r²SCAN+rVV10 predicts that bare SrO-terminated tetragonal SrTiO3(001) after adsorption of 9.9 HCl per nm² (1.21 nm² supercell) (remark: a rebuilt layer, which a real surface needn't reach; from a provisional projection) has a mean H-O ICOHP for added H bonded to 1 O of -9.42 eV and a mean ICOBI per H–O bond, added H with 1 O neighbours of 0.78.